{"formula": "hydroxylated α-cristobalite SiO2(101) (single silanols, 4.9 OH/nm²)", "case": "reaction O-Ta(NMe2)4* + OH → O-Ta(NMe2)3(NMeCH2)* + H2O (hydrogen abstraction by a radical; following O-H* + Ta(NMe2)5 → O-Ta(NMe2)4* + HNMe2; the grafted Ta is bonded to one O of the surface), 1.63 nm² cell", "xc": "rev-vdW-DF2//r2SCAN+rVV10", "remark": "not checked against measurements", "reaction energy from separated reactants to separated products [eV]": -1.60, "energy change on going from infinitely separated reactants to surface-bound products, before any desorb [eV]": -1.83, "volatile by-product desorption energy [eV]": 0.23}
{"formula": "dissociation of adsorbed CH3CH2I into C2H5* and I* on Ir(111) bearing 1.9 hexafluoroacetylacetonate per nm²", "case": "1.61 nm² cell, hfac: hexafluoroacetylacetonate", "xc": "RPBE//rev-vdW-DF2", "remark": "not checked against measurements", "reaction energy at infinite separation of the adsorbed species [eV]": -1.09}